Simulation summary

a 3-atom Mg cluster on bare TaC(100), lowest form found, unreacted with the surface by RPBE (remark: the same calculation in r2SCAN+rVV10 missed its lab check) -> energy released per atom when isolated adatoms aggregate into the cluster (positive if exothermic) 0.46 eV, single-atom removal energy, referenced to an isolated adatom on the surface 0.75 eV, excess energy per atom relative to the bulk metal 0.21 eV, cluster binding energy per atom with respect to atoms in vacuum (> 0 if bound) 1.12 eV
In_5 on hydroxylated monoclinic HfO2(-111) (2.3 terminal, 2.3 bridging OH per nm²), lowest form found, unreacted with the surface by DFT-PBEsol (remark: the same calculation in r2SCAN+rVV10 missed its lab check) -> energy released per atom when isolated adatoms aggregate into the cluster (positive if exothermic) 0.47 eV, single-atom removal energy, referenced to an isolated adatom on the surface 0.72 eV, cluster binding energy per atom with respect to atoms in vacuum (> 0 if bound) 1.88 eV, ΔE of fission into supported clusters of size 3 and 2 0.94 eV
a 2-atom W cluster on bare Si(100), with buckled dimers (p(2×2)), lowest form found, unreacted with the surface by r²SCAN+rVV10 (remark: this method missed its lab check; may include a change of the surface itself; the intact adatom is only metastable; rests on an intact structure that is metastable against reacting with the surface) -> energy released per atom when isolated adatoms aggregate into the cluster (positive if exothermic) 0.33 eV, single-atom removal energy, referenced to an isolated adatom on the surface 0.65 eV
4-atom Nb cluster on the hydroxylated α-Al2O3(0001) surface (bridging OH density 15.3 nm⁻²), lowest form found, unreacted with the surface by r²SCAN+rVV10 (remark: this method missed its lab check; may include a change of the surface itself; rests on an intact structure that is metastable against reacting with the surface) -> energy released per atom when isolated adatoms aggregate into the cluster (positive if exothermic) 2.20 eV, single-atom removal energy, referenced to an isolated adatom on the surface 3.56 eV, excess energy per atom relative to the bulk metal 3.09 eV, cluster binding energy per atom with respect to atoms in vacuum (> 0 if bound) 3.67 eV, ΔE of fission into supported clusters of size 2 and 2 3.44 eV
Co_5 on single-layer MoTe2, lowest form found, unreacted with the surface by DFT-PBEsol (remark: the same calculation in r2SCAN+rVV10 missed its lab check; an atom lies within the surface; includes the cost of raising sunken adatoms to the surface; rests on an intact structure that is metastable against reacting with the surface) -> energy released per atom when isolated adatoms aggregate into the cluster (positive if exothermic) -0.66 eV
clean m-WO3(001) surface with an adsorbed Rh_4 cluster, lowest form found, unreacted with the surface by DFT-PBEsol (remark: the same calculation in r2SCAN+rVV10 missed its lab check) -> energy released per atom when isolated adatoms aggregate into the cluster (positive if exothermic) 0.54 eV, excess energy per atom relative to the bulk metal 2.22 eV, cluster binding energy per atom with respect to atoms in vacuum (> 0 if bound) 4.46 eV, ΔE of fission into supported clusters of size 2 and 2 1.99 eV
2-atom Bi nanocluster on a single-layer 1T-PtSe2 nanosheet, lowest form found, unreacted with the surface by r²SCAN+rVV10 (remark: this method missed its lab check) -> energy released per atom when isolated adatoms aggregate into the cluster (positive if exothermic) 0.83 eV, single-atom removal energy, referenced to an isolated adatom on the surface 1.65 eV, cluster binding energy per atom with respect to atoms in vacuum (> 0 if bound) 1.45 eV
5-atom iron cluster on the (111) surface of platinum, lowest form found, unreacted with the surface by RPBE (remark: the same calculation in r2SCAN+rVV10 missed its lab check) -> energy released per atom when isolated adatoms aggregate into the cluster (positive if exothermic) 0.00 eV, single-atom removal energy, referenced to an isolated adatom on the surface 0.04 eV, excess energy per atom relative to the bulk metal 0.38 eV, cluster binding energy per atom with respect to atoms in vacuum (> 0 if bound) 3.89 eV, ΔE of fission into supported clusters of size 3 and 2 0.23 eV
a 3-atom Zn cluster on monolayer 1T-HfS2, lowest form found, unreacted with the surface by rev-vdW-DF2 (remark: the same calculation in r2SCAN+rVV10 missed its lab check; the flat form isn't level) -> energy released per atom when isolated adatoms aggregate into the cluster (positive if exothermic) 0.27 eV, single-atom removal energy, referenced to an isolated adatom on the surface 0.68 eV, excess energy per atom relative to the bulk metal 0.67 eV, cluster binding energy per atom with respect to atoms in vacuum (> 0 if bound) 0.43 eV
a 4-atom Ru cluster on α-cristobalite SiO2(101) with 4.9 Cl per nm², lowest form found, unreacted with the surface by HSE06+D3(BJ)//r²SCAN+rVV10 (remark: the same calculation in r2SCAN+rVV10 missed its lab check; may include a change of the surface itself; rests on an intact structure that is metastable against reacting with the surface) -> energy released per atom when isolated adatoms aggregate into the cluster (positive if exothermic) 1.69 eV, cluster binding energy per atom with respect to atoms in vacuum (> 0 if bound) 2.47 eV, ΔE of fission into supported clusters of size 2 and 2 4.27 eV
4-atom rhenium cluster on the (111) surface of rhodium, lowest form found, unreacted with the surface by r²SCAN+rVV10 (remark: this method missed its lab check; the slab's magnetism may be an artefact) -> energy released per atom when isolated adatoms aggregate into the cluster (positive if exothermic) 1.05 eV, single-atom removal energy, referenced to an isolated adatom on the surface 1.51 eV, excess energy per atom relative to the bulk metal 1.71 eV, cluster binding energy per atom with respect to atoms in vacuum (> 0 if bound) 6.25 eV, ΔE of fission into supported clusters of size 2 and 2 2.38 eV
adsorbed silver cluster of 4 atoms on clean RuO2(110), lowest form found, unreacted with the surface by r²SCAN+rVV10 (remark: this method missed its lab check; the slab's magnetism may be an artefact) -> energy released per atom when isolated adatoms aggregate into the cluster (positive if exothermic) 0.80 eV, single-atom removal energy, referenced to an isolated adatom on the surface 1.01 eV, excess energy per atom relative to the bulk metal 0.66 eV, cluster binding energy per atom with respect to atoms in vacuum (> 0 if bound) 2.51 eV, ΔE of fission into supported clusters of size 2 and 2 0.84 eV
2-atom rhenium cluster on the (111) surface of iridium, lowest form found, unreacted with the surface by RPBE (remark: the same calculation in r2SCAN+rVV10 missed its lab check) -> energy released per atom when isolated adatoms aggregate into the cluster (positive if exothermic) 0.29 eV, single-atom removal energy, referenced to an isolated adatom on the surface 0.59 eV, excess energy per atom relative to the bulk metal 1.87 eV, cluster binding energy per atom with respect to atoms in vacuum (> 0 if bound) 5.18 eV
Ti_4 on single-layer MoSe2, lowest form found, unreacted with the surface by r²SCAN+rVV10 (remark: this method missed its lab check; rests on an intact structure that is metastable against reacting with the surface) -> energy released per atom when isolated adatoms aggregate into the cluster (positive if exothermic) 1.02 eV, single-atom removal energy, referenced to an isolated adatom on the surface 1.05 eV, excess energy per atom relative to the bulk metal 1.88 eV, cluster binding energy per atom with respect to atoms in vacuum (> 0 if bound) 2.99 eV, ΔE of fission into supported clusters of size 2 and 2 2.50 eV
Zn_6/(2×2)-O/Ru(0001) (θ_O = 0.25 ML, O at hcp sites), lowest form found, unreacted with the surface by RPBE (remark: the same calculation in r2SCAN+rVV10 missed its lab check; a larger cell may hold a lower, longer shape; rests on an intact structure that is metastable against reacting with the surface) -> energy released per atom when isolated adatoms aggregate into the cluster (positive if exothermic) 0.14 eV, single-atom removal energy, referenced to an isolated adatom on the surface 0.22 eV, excess energy per atom relative to the bulk metal -0.06 eV, cluster binding energy per atom with respect to atoms in vacuum (> 0 if bound) 0.80 eV, ΔE of fission into supported clusters of size 4 and 2 0.24 eV, ΔE of fission into supported clusters of size 3 and 3 0.38 eV
a 3-atom Mg cluster on Mo(110), with half a layer of O in threefold hollows (2×1), lowest form found, including any reaction with the surface by r²SCAN+rVV10 (remark: this method missed its lab check; it reacts with the surface, and a lower structure may well be missing) -> energy released per atom when isolated adatoms aggregate into the cluster (positive if exothermic) 0.33 eV, excess energy per atom relative to the bulk metal -0.72 eV, cluster binding energy per atom with respect to atoms in vacuum (> 0 if bound) 2.54 eV
Nb_6 cluster on clean Si-Co-Si-trilayer-terminated CoSi2(111), lowest form found, unreacted with the surface by RPBE (remark: the same calculation in r2SCAN+rVV10 missed its lab check; a larger cell may hold a lower, longer shape) -> energy released per atom when isolated adatoms aggregate into the cluster (positive if exothermic) -0.84 eV, excess energy per atom relative to the bulk metal 0.39 eV, cluster binding energy per atom with respect to atoms in vacuum (> 0 if bound) 5.99 eV
Nb_4 cluster on TiN(111) with NH at 100% of the next-layer N sites, lowest form found, unreacted with the surface by DFT-PBEsol (remark: the same calculation in r2SCAN+rVV10 missed its lab check; a much lower form may have been missed; a larger cell may hold a lower, longer shape; rests on an intact structure that is metastable against reacting with the surface; an idealized termination) -> energy released per atom when isolated adatoms aggregate into the cluster (positive if exothermic) 0.27 eV, single-atom removal energy, referenced to an isolated adatom on the surface 0.23 eV, excess energy per atom relative to the bulk metal 1.68 eV, ΔE of fission into supported clusters of size 2 and 2 0.50 eV
adsorbed tin cluster of 6 atoms on clean GaAs(110), lowest form found, unreacted with the surface by rev-vdW-DF2 (remark: the same calculation in r2SCAN+rVV10 missed its lab check; the flat form isn't level) -> energy released per atom when isolated adatoms aggregate into the cluster (positive if exothermic) 0.44 eV, single-atom removal energy, referenced to an isolated adatom on the surface 0.63 eV, ΔE of fission into supported clusters of size 4 and 2 1.02 eV, ΔE of fission into supported clusters of size 3 and 3 1.24 eV
6-atom Nb cluster on β-Si3N4(10-10) with 4.5 NH2 and 4.5 NH per nm², lowest form found, unreacted with the surface by DFT-PBEsol (remark: the same calculation in r2SCAN+rVV10 missed its lab check; rests on an intact structure that is metastable against reacting with the surface) -> energy released per atom when isolated adatoms aggregate into the cluster (positive if exothermic) 3.41 eV, excess energy per atom relative to the bulk metal 2.41 eV, ΔE of fission into supported clusters of size 4 and 2 5.21 eV, ΔE of fission into supported clusters of size 3 and 3 4.59 eV
adsorbed magnesium cluster of 4 atoms on clean MgO(100), lowest form found, unreacted with the surface by DFT-PBEsol (remark: the same calculation in r2SCAN+rVV10 missed its lab check; a larger cell may hold a lower, longer shape) -> energy released per atom when isolated adatoms aggregate into the cluster (positive if exothermic) 0.28 eV, single-atom removal energy, referenced to an isolated adatom on the surface 0.64 eV, excess energy per atom relative to the bulk metal 0.96 eV, cluster binding energy per atom with respect to atoms in vacuum (> 0 if bound) 0.75 eV, ΔE of fission into supported clusters of size 2 and 2 0.95 eV
Ir_3 adsorbed on the (2×1) O/W(110) surface with 0.50 ML O in triply coordinated sites, lowest form found, including any reaction with the surface by RPBE (remark: the same calculation in r2SCAN+rVV10 missed its lab check; may include a change of the surface itself; it reacts with the surface, and a lower structure may well be missing) -> energy released per atom when isolated adatoms aggregate into the cluster (positive if exothermic) -0.05 eV
3-atom iron cluster on the (0001) surface of titanium, lowest form found, unreacted with the surface by DFT-PBEsol (remark: the same calculation in r2SCAN+rVV10 missed its lab check; includes a change of the slab's own moment; rests on an intact structure that is metastable against reacting with the surface; the program warned about an electronic state; the slab's magnetism may be an artefact; its magnetic state differs between methods) -> energy released per atom when isolated adatoms aggregate into the cluster (positive if exothermic) 0.00 eV, single-atom removal energy, referenced to an isolated adatom on the surface 0.09 eV
adsorbed zinc cluster of 4 atoms on clean ZrN(100), lowest form found, unreacted with the surface by DFT-PBEsol (remark: the same calculation in r2SCAN+rVV10 missed its lab check) -> energy released per atom when isolated adatoms aggregate into the cluster (positive if exothermic) 0.33 eV, single-atom removal energy, referenced to an isolated adatom on the surface 0.62 eV, excess energy per atom relative to the bulk metal 0.55 eV, cluster binding energy per atom with respect to atoms in vacuum (> 0 if bound) 1.03 eV, ΔE of fission into supported clusters of size 2 and 2 0.80 eV
3-atom zinc cluster on the (0001) surface of cobalt, lowest form found, unreacted with the surface by RPBE (remark: the same calculation in r2SCAN+rVV10 missed its lab check; a much lower form may have been missed) -> energy released per atom when isolated adatoms aggregate into the cluster (positive if exothermic) 0.05 eV, single-atom removal energy, referenced to an isolated adatom on the surface 0.12 eV, excess energy per atom relative to the bulk metal -0.23 eV, cluster binding energy per atom with respect to atoms in vacuum (> 0 if bound) 0.97 eV
indium cluster (n = 2) on a bare TaN(100) substrate in the distorted cubic phase, lowest form found, unreacted with the surface by DFT-PBEsol (remark: the same calculation in r2SCAN+rVV10 missed its lab check; a soft, vacancy-free slab, unlike the real crystal) -> energy released per atom when isolated adatoms aggregate into the cluster (positive if exothermic) 0.22 eV, single-atom removal energy, referenced to an isolated adatom on the surface 0.45 eV, cluster binding energy per atom with respect to atoms in vacuum (> 0 if bound) 2.66 eV
2-atom Nb cluster on clean TiSi2(001) in the C54 structure, lowest form found, including any reaction with the surface by r²SCAN+rVV10 (remark: this method missed its lab check; may include a change of the surface itself; it reacts with the surface, and a lower structure may well be missing; the thin slab distorts; the surface is metastable, as it has a lower form) -> energy released per atom when isolated adatoms aggregate into the cluster (positive if exothermic) -1.92 eV, excess energy per atom relative to the bulk metal -0.01 eV, cluster binding energy per atom with respect to atoms in vacuum (> 0 if bound) 6.77 eV
2-atom Co cluster on bare Si0.5Ge0.5(100) (p(2×2), tilted dimers), lowest form found, including any reaction with the surface by HSE06+D3(BJ)//r²SCAN+rVV10 (remark: the same calculation in r2SCAN+rVV10 missed its lab check; an atom lies within the surface; it reacts with the surface, and a lower structure may well be missing) -> energy released per atom when isolated adatoms aggregate into the cluster (positive if exothermic) 0.48 eV, cluster binding energy per atom with respect to atoms in vacuum (> 0 if bound) 2.79 eV
2-atom rhenium cluster on the (110) surface of tantalum, lowest form found, unreacted with the surface by RPBE (remark: the same calculation in r2SCAN+rVV10 missed its lab check) -> energy released per atom when isolated adatoms aggregate into the cluster (positive if exothermic) -0.09 eV, single-atom removal energy, referenced to an isolated adatom on the surface -0.18 eV, excess energy per atom relative to the bulk metal 0.82 eV, cluster binding energy per atom with respect to atoms in vacuum (> 0 if bound) 6.22 eV
2-atom Ni nanocluster on the clean (10-10) face of wurtzite-type ZnO, lowest form found, unreacted with the surface by r²SCAN+rVV10 (remark: this method missed its lab check; the intact adatom is only metastable) -> energy released per atom when isolated adatoms aggregate into the cluster (positive if exothermic) 0.52 eV, single-atom removal energy, referenced to an isolated adatom on the surface 1.05 eV
Nb_2 on single-layer WS2, lowest form found, unreacted with the surface by DFT-PBEsol (remark: the same calculation in r2SCAN+rVV10 missed its lab check; the intact adatom is only metastable) -> energy released per atom when isolated adatoms aggregate into the cluster (positive if exothermic) 1.44 eV, single-atom removal energy, referenced to an isolated adatom on the surface 2.87 eV